Computed values

## parallel bilayer of GaSe-type AlTe in AbbA BccB stacking, stacking written from the bottom layer up, anion sites capitalized
rev-vdW-DF2 with spin-orbit coupling results
remark: not checked against measurements
highest valence-band energy minus the top-side vacuum energy, at 0.12 of the way from the Γ point to the K point: -5.148 eV
fraction of the VBM probability density in layer 1 from the bottom: 48 %
fraction of the VBM probability density in layer 2 from the bottom: 52 %
CBM energy at the M point referenced to the top-surface vacuum level: -3.822 eV
layer 1 character of the conduction-band minimum (bottom layer = 1): 57 %
layer 2 character of the conduction-band minimum (bottom layer = 1): 43 %

## SnSSe-on-PtSe2 bilayer, AbC BcA stacked, with the SnSSe layer ordered Se-Sn-S upward, bottom-up stacking notation, uppercase anions, strained into a commensurate 1×1 cell
rev-vdW-DF2 with spin-orbit coupling results
remark: not checked against measurements
highest valence-band energy minus the top-side vacuum energy, at 0.31 of the way from the Γ point to the K point: -5.924 eV
fraction of the VBM probability density in layer 1 from the bottom: 82 %
fraction of the VBM probability density in layer 2 from the bottom: 18 %
CBM energy at the M point referenced to the top-surface vacuum level: -5.608 eV
layer 1 character of the conduction-band minimum (bottom layer = 1): 5 %
layer 2 character of the conduction-band minimum (bottom layer = 1): 95 %

## a bilayer of GaSe-type GaInTe2 (Te-Ga-In-Te from the bottom) on GaSe-type GaInTe2 (Te-In-Ga-Te from the bottom) in AbbA BaaB stacking, sites lettered from the bottom, anions in capitals
HSE06 on r2SCAN+rVV10 geometries results
remark: not checked against measurements
highest valence-band energy minus the top-side vacuum energy, at 0.12 of the way from the Γ point to the K point: -5.466 eV
fraction of the VBM probability density in layer 1 from the bottom: 50 %
fraction of the VBM probability density in layer 2 from the bottom: 50 %
CBM energy at the M point referenced to the top-surface vacuum level: -3.994 eV
layer 1 character of the conduction-band minimum (bottom layer = 1): 50 %
layer 2 character of the conduction-band minimum (bottom layer = 1): 50 %

## HfSSe-on-ZrS2 bilayer, AbC BcA stacked, with the HfSSe layer ordered S-Hf-Se upward, bottom-up stacking notation, uppercase anions, strained into a commensurate 1×1 cell
rev-vdW-DF2 with spin-orbit coupling results
remark: not checked against measurements
energy of the valence band top at the Gamma point measured from the vacuum level above: -5.748 eV
fraction of the VBM probability density in layer 1 from the bottom: 0.00 %
fraction of the VBM probability density in layer 2 from the bottom: 100 %
CBM energy at the M point referenced to the top-surface vacuum level: -5.522 eV
layer 1 character of the conduction-band minimum (bottom layer = 1): 83 %
layer 2 character of the conduction-band minimum (bottom layer = 1): 17 %

## a bilayer of WSiGeN4 (N-Si-N-W-N-Ge-N from the bottom) on WSiGeN4 (N-Ge-N-W-N-Si-N from the bottom) in AbBcBbA BaAcAaB stacking, sites lettered from the bottom, anions in capitals
HSE06 on r2SCAN+rVV10 geometries results
remark: not checked against measurements
energy of the valence band top at the Gamma point measured from the vacuum level above: -5.807 eV
fraction of the VBM probability density in layer 1 from the bottom: 50 %
fraction of the VBM probability density in layer 2 from the bottom: 50 %
K-valley conduction band edge Ec relative to the vacuum level on the upper side: -3.634 eV
layer 1 character of the conduction-band minimum (bottom layer = 1): 50 %
layer 2 character of the conduction-band minimum (bottom layer = 1): 50 %

## a bilayer of SnSSe (S-Sn-Se from the bottom) on HfSe2 in AbC AcB stacking, sites lettered from the bottom, anions in capitals, strained to a common lattice
DFT-LDA results
remark: not checked against measurements; rough, as the gap is nearly or fully closed
VBM relative to the vacuum level above: -5.345 eV
E_CBM − E_vac (top side): -5.297 eV

## α-In2Se3-type monolayer GaInTe3 (Te-Ga-Te-In-Te, bottom to top), polar form = fourfold metal below, reversed form = fourfold metal above, evaluated at the polar form's lattice
r2SCAN meta-GGA results
remark: not checked against measurements; the reversed form is unstable
VBM relative to the vacuum level above: -4.837 eV
E_CBM − E_vac (top side): -4.295 eV

## a bilayer of ZrSSe (Se-Zr-S from the bottom) on PtSe2 in AbC AbC stacking, sites lettered from the bottom, anions in capitals, strained to a common lattice
HSE06 on r2SCAN+rVV10 geometries results
remark: not checked against measurements
highest valence-band energy minus the top-side vacuum energy, at 0.24 of the way from the Γ point to the K point: -6.004 eV
fraction of the VBM probability density in layer 1 from the bottom: 79 %
fraction of the VBM probability density in layer 2 from the bottom: 21 %
CBM energy at the M point referenced to the top-surface vacuum level: -5.019 eV
layer 1 character of the conduction-band minimum (bottom layer = 1): 1 %
layer 2 character of the conduction-band minimum (bottom layer = 1): 99 %

## bilayer of GaSe-type GaInSe2 (Se-Ga-In-Se from the bottom) on SnSe2 in AbC BaaB stacking, bottom-up stacking notation, uppercase anions, strained into a commensurate 1×1 cell
rev-vdW-DF2 with spin-orbit coupling results
remark: not checked against measurements
energy of the valence band top at the Gamma point measured from the vacuum level above: -6.041 eV
fraction of the VBM probability density in layer 1 from the bottom: 0.00 %
fraction of the VBM probability density in layer 2 from the bottom: 100 %
CBM energy at the M point referenced to the top-surface vacuum level: -5.716 eV
layer 1 character of the conduction-band minimum (bottom layer = 1): 98 %
layer 2 character of the conduction-band minimum (bottom layer = 1): 2 %